1. intermetallic AgNiIn2 [P3m1, no. 156]: PBEsol (remark: doubtful: the k-mesh, or the interpolation on it, may be too coarse) D(E) averaged from about 0.2 eV below to about 0.2 eV above E_F 0.521 states/eV per atom, mean magnitude of the group velocity on the Fermi surface 5.604 10⁵ m/s
2. CeCu2Si2 (cerium copper silicide) [I4/mmm, no. 139], under an applied pressure of 12 GPa: PBEsol D(E) averaged from about 0.2 eV below to about 0.2 eV above E_F 0.943 states/eV per atom
3. Ag2MnI6 (silver manganese iodide) [Fm-3m, no. 225]: r2SCAN D(E) averaged from about 0.2 eV below to about 0.2 eV above E_F 0.381 states/eV per atom, spin polarization around the Fermi energy 26.72 %, maximum site-projected spin moment 3.648 μ_B
4. InNbS3 (indium niobium sulfide) [P21/m, no. 11], (100)-plane biaxial strain: +1%, cell clamped out of plane: r²SCAN-L D(E) averaged from about 0.2 eV below to about 0.2 eV above E_F 0.206 states/eV per atom
5. intermetallic CoAu3Sn4 [P-3m1, no. 164]: HSE12s+SOC (remark: doubtful: the run may have ended in a false, metastable or unconverged electronic or spin state) D(E) averaged from about 0.2 eV below to about 0.2 eV above E_F 0.360 states/eV per atom
6. intermetallic CrRu2Pt6 [C2/m, no. 12]: LDA (remark: not the ground state) D(E) averaged from about 0.2 eV below to about 0.2 eV above E_F 1.265 states/eV per atom, spin polarization around the Fermi energy 9.53 %, maximum site-projected spin moment 1.391 μ_B
7. Hf3GaC [Cmcm]: PBEsol D(E) averaged from about 0.2 eV below to about 0.2 eV above E_F 0.572 states/eV per atom
8. Y4Sb3S [Pmm2, no. 25], biaxially strained by +1.5% in the (100) plane: HSE06 D(E) averaged from about 0.2 eV below to about 0.2 eV above E_F 0.261 states/eV per atom